Computed values

crystal  symmetry  case  method  result
Zr$_3$As$_2$  -  (001) slab, ≈10-Å-thick layer  HLE17  vacuum work function 4.4 eV
Sc$_3$Ir$_2$Zn  P4/mmm  (101) surface, 9.1 Å thick  r2SCAN+D3(BJ)-ATM  γ$_{surf}$ 2.4 J/m^2
PdAuSb$_2$  P$\bar{3}$m1  (10$\bar{1}$0) surface, 14.7 Å thick  hybrid DFT (HSE06)  vacuum work function 4.6 eV
FeSi-type OsSi  P213  -  hybrid DFT (HSE06)  absorption edge at α = 10 μm⁻¹ 1.952 eV; optical reflectance for 589 nm light 40.47 %; refractive index at 589 nm 4.400; absorption index k at 193 nm 1.553